| compound | symmetry | theory | result |
|---|---|---|---|
| CaSc₂Se₄ | Fd3̄m | r2SCAN+rVV10 shifted to the HSE06 gap | linear absorption coefficient (direct transitions, 589 nm) 0.00 per μm; ideal PCE at 0.5 μm absorber thickness (direct transitions only) 7.8 % |
| SrPdAgAs₂ | P4/nmm | DFT (r2SCAN) | Pd–As nearest-neighbor distance 2.50 Å; Ag–As nearest-neighbor distance 2.73 Å; Sr–As nearest-neighbor distance 3.37 Å |